RuCp2 adsorbed on Si(111), with one F on each top Si atom, 0.87 intact molecules per nm²; r2SCAN+rVV10 (remark: the gap nearly closes, so it's sensitive to the cell and method; an idealized termination); shortest nonbonded Ru···F distance between adsorbate Ru and surface F 3.59 Å